## clean W(110), reaction [C5H14NSi]* + HfI4 → I* + [C5H14NSi]HfI3* at a full inhibitor layer of (dimethylamino)trimethylsilane (bound by SiMe3(NMe2) → SiC5H14N* + ½ H2; 2.0 per nm²), 1.48 nm² slab cell, gas phase at 10 Pa
transition-state theory on optB88-vdW//r2SCAN+rVV10 results
remark: not checked against measurements; the top may be a constrained point on the way into the layer; with estimated vibrations
lg(k/s⁻¹) for the reaction starting from the adsorbed state, 250 °C: 0.1

## hydroxylated m-ZrO2(-111) with 4.5 × 10¹⁴ bridging OH/cm², reaction [C2H3O2]* + Ru(tmm)(CO)3 → [C2H3O2]Ru(tmm)(CO)2* + CO (Ru(tmm)(CO)3 = tricarbonyl(trimethylenemethane)ruthenium) at a full inhibitor layer of acetic acid (bound by AcOH + OH* → C2H3O2* + H2O; 4.5 per nm²), less one molecule per cell,, 1.33 nm² slab cell, gas phase at 10 Pa
transition-state theory on ωB97M-V//r2SCAN+rVV10 results
remark: not checked against measurements; an unconfirmed saddle; with estimated vibrations
log10 of the site-normalised net rate (s⁻¹) at 150 °C, parallel reactions not considered: -11.1
log10 of the site-normalised net rate (s⁻¹) at 250 °C, parallel reactions not considered: -9.0
log10 of the site-normalised net rate (s⁻¹) at 350 °C, parallel reactions not considered: -7.6

## ferroelectric Pca2_1 HfO2(001) film sandwiched between W(110) electrodes under short-circuit conditions, 6 cation planes thick, bcc W strained to fit the film, abrupt single-domain model, polarization counted from cubic fluorite, at the interface that the polarization points toward
r2SCAN+rVV10 results
remark: not checked against measurements
number of contacts per unit area between film O and electrode W atoms: 8.9 per nm²
shortest O(film)–W(electrode) distance: 2.02 Å
average O(film)–W(electrode) bond length: 2.11 Å
number of contacts per unit area between film Hf and electrode W atoms: 30.6 per nm²
shortest Hf(film)–W(electrode) distance: 2.81 Å
average Hf(film)–W(electrode) bond length: 3.27 Å

## Hf2Si2O5N2 glass, reaction Hf-N + H2O → Hf-OH + H-N of one molecule with one Hf-N bond, at one 2.12 Å bond picked as typical, with the attacked Hf bonded to 3 O and 2 N, and the leaving N to 1 Si and 2 Hf at angles of 99° and 135° to the bond, in the product
r2SCAN+rVV10 results
remark: a learned potential made the glass; other bonds change too; the attacked bond doesn't fully break
distance between the attacked Hf and the leaving N: 2.34 Å
separation between the Hf under attack and the incoming molecule's O: 2.14 Å
distance between the O of the molecule and the transferred H: 3.51 Å
r(leaving N···transferred H): 1.03 Å

## an isolated pair of neutral N and Fe atoms, lowest electronic state found, head-on collision, by centre-of-mass energy
scalar-relativistic MP2 results
remark: not checked against measurements; far from CCSD(T), as second order isn't enough
closest-approach distance at 1 eV: 1.171 Å
closest-approach distance at 3 eV: 1.130 Å
closest-approach distance at 10 eV: 1.030 Å

## the reaction CH2CH2CCCHCHC* → CHCH2CCCHCHC* + H* on Ir(211)
rev-vdW-DF2 results
remark: not checked against measurements
reaction energy with each species adsorbed separately: -0.28 eV

## amorphous multicomponent oxide with In, Ga and Zn cations in a mole ratio of 2:3:1, O atom (bonded to 1 In and 2 Ga; 3.36 Å from the defect) at an O vacancy (charge 0; the missing O was bonded to 2 In and 1 Ga; nearest metals In at 2.2 Å, In at 2.3 Å, Ga at 2.9 Å, In at 3.0 Å and Zn at 3.4 Å)
HSE06 on r2SCAN geometries results
remark: such values missed their lab check; a learned potential made the glass; it may ionize in a larger cell; the sign means little, as η is near 1
¹⁷O quadrupolar coupling constant C_Q: -5.37 MHz

## gas-phase reaction V(iPr)4 → V(iPr)3 + iPr
a collision-limit estimate on ωB97M-V//PBE0-D3(BJ) results
remark: not checked against measurements
upper bound on log10(k∞/s⁻¹) at 200 °C: -0.2
upper bound on log10(k∞/s⁻¹) at 300 °C: 3.3
upper bound on log10(k∞/s⁻¹) at 400 °C: 5.8

## gas-phase DEA reaction Si2HCl5 + e⁻ → SiHCl2SiCl2 + Cl⁻, parent molecule: pentachlorodisilane
PBE0-D3(BJ)//ωB97X-D3(BJ) results
remark: not checked against measurements
thermochemical threshold at 0 K: 0.96 eV

## reaction Ru(C2H5)F4* + H* → RuF4* + C2H6* on Al-terminated RuAl(100)
r2SCAN+rVV10//rev-vdW-DF2 results
remark: this method puts whole depositions too far uphill
reaction energy with each species adsorbed separately: -0.41 eV

## amorphous In-Ga-Zn oxide (In:Ga:Zn = 1:1:4), O atom (neighbours Zn at 1.98 Å (which has 4 O), Zn at 1.99 Å (4 O), In at 2.19 Å (5 O), In at 2.40 Å (6 O); 2.53 Å from the defect) at interstitial H (charge -1; as H on metal; nearest metals In at 1.8 Å, In at 2.0 Å, Zn at 3.0 Å, Zn at 3.0 Å and Zn at 3.2 Å)
r2SCAN ΔSCF results
remark: not checked against measurements; a learned potential made the glass; usually not the lowest form at this charge; includes a lasting rearrangement of the glass; without the cell's charged background, about 0.2 eV higher per unit of positive charge
O 1s chemical shift in binding energy, referenced to the average of all O sites in the defect-free film: -0.74 eV

## reaction CHNH2* → CHNH* + H* on Si-terminated ZrSi2(021) (axes c < a < b)
optB88-vdW//rev-vdW-DF2 results
remark: not checked against measurements
reaction energy with each species adsorbed separately: -0.32 eV